When diffusion of Cd along the Σ9 (221)[1-10] symmetric tilt grain boundary of fcc Cu is calculated with GGA-PBEsol (remark: the same calculation in r2SCAN missed its lab check), the activation energy including any defect formation (along [1-10]) is 0.79 eV and the activation energy including any defect formation (along [11-4]) is 1.31 eV.